Calculated properties

Calculations on BaNb4O6 (P4/mmm) with r2SCAN meta-GGA yield an index of refraction at 589 nm of 3.151, an index of refraction at 193 nm of 1.725 and a k at 193 nm of 1.428.